DFT results

At the r2SCAN+rVV10 level, ZrHI3 (Ima2) shows an E_form of -0.84 eV per atom.

At the r2SCAN+rVV10 level, Cs2Gd2TeS3 (#156) shows an E_form of -1.99 eV per atom.

At the r2SCAN level, Sc2Pt (#62) shows an E_form of -1.05 eV per atom.

At the r2SCAN level, RbV2TeO8 (#147) shows an E_form of -2.04 eV per atom.

According to r2SCAN, Cu6MnTaS8 (#115) has an E_form of -0.59 eV per atom.

At the r2SCAN level, Y4Co2Ga5 (#10) shows an E_form of -0.44 eV per atom.

According to r2SCAN+U, Ba4ZnPu3O12 (P-1) has an E_form of -3.05 eV per atom.

According to r2SCAN+rVV10, Tl2Pb(TeO3)2 (#166) has an E_form of -1.05 eV per atom.

According to r2SCAN+rVV10, WTe2 (#31) has an E_form of -0.12 eV per atom. Experiment gives it a formation enthalpy of -38 kJ/mol, or -0.131 eV/atom (single crystal, 298.15 K, fluorine combustion calorimetry).

At the r2SCAN level, Mo6Fe6C (Fd-3m) shows an E_form of 0.04 eV per atom.

At the r2SCAN+rVV10 level, C12H10N2O3 (P-1) shows an E_form of -0.09 eV per atom.

At the r2SCAN level, Mg4Sb2O9 (P-1) shows an E_form of -2.36 eV per atom.